First-principles data

When a defect pair of oxygen-site chlorine and the oxygen vacancy in monoclinic ZrO2 (charge 0, spin 1/2, on the O site with 3 Zr at a mean 2.09 Å and the O site with 3 Zr at a mean 2.09 Å, about C1 symmetry, nucleus: Zr with 7 O at 2.06 to 2.25 Å, 3.36 Å from the atom with the most spin) is calculated with DD-PBE0 on HSE06 geometries (remark: hardly checked against measurements for such a metal; the orbital term is left out, and may be large; the isotropic part lacks core polarization), the ⁹¹Zr anisotropic hyperfine coupling constant b (A∥ = a + 2b) is 0.70 MHz.